Calculated properties

- amorphous SiO2 with a surface OH concentration of 4.1 × 10¹⁴ cm⁻², etch step (*O)SiF3 + SF4(g) → *OSF3 + SiF4(g) (SF4 breaking the last Si-O back bond; once the site has reacted with 2 HF), initial d(Si-F) = 1.56, 1.57, 1.57 Å and d(Si-O) = 1.60 Å at the reacting Si, 1.60 Å bond broken, cell area 1.45 nm²: HSE06-D3(BJ)//r2SCAN+rVV10 with a CCSD(T) cluster correction (remark: not checked against measurements; a better way to the gas may need less; one patch of a glass that a learned potential made; one site of one small amorphous model; the surface is metastable, as it has a lower form) desorption energy E_des of the volatile product 0.39 eV